Computed values

Crystal; System; Method; Remark; Surface formation energy (mean of both faces, relative to the crystal and free HCl and H2O at 0 K) [J m-2]; ΔE vs. bulk m-phase (P21/c) and free HCl and H2O at 0 K [meV per cation]; ΔE per O → 2 Cl exchange vs. the bare slab (HCl in, H2O out, negative if favorable) [eV]; Unsigned vacuum potential jump ΔV_vac between opposite faces [eV]
unsupported (010) nanosheet comprising 6 cationic layers of m-ZrO2 (P21/c); with 1 × (O replaced by 2 Cl) on each face per 27 Å² cell; PBEsol on r2SCAN+rVV10 geometries; not checked against measurements; 0.94; 261.1; -0.659; 0.00